First-principles data

| crystal | symmetry | functional | formation enthalpy [eV atom⁻¹] |
|---|---|---|---|
| Ti₃Co₄ | I4/mmm, no. 139 | BEEF-vdW | -0.2 |